Calculated properties

crystal	method	remark	upper bound on log10(reaction probability per collision) at 100 °C (high-pressure limit)	upper bound on log10(reaction probability per collision) at 200 °C (high-pressure limit)	upper bound on log10(reaction probability per collision) at 300 °C (high-pressure limit)	upper bound on log10(reaction probability per collision) at 400 °C (high-pressure limit)
the gas-phase ligand exchange HfHF3 + AlH3 → HfH2F2 + AlH2F	collision-limit rate theory on ωB97M-V//ωB97X-D3(BJ)	not checked against measurements; no saddle was found, and the real rate may be far lower; the pair may be trapped as a complex	-5.1	-3.8	-3.1	-2.5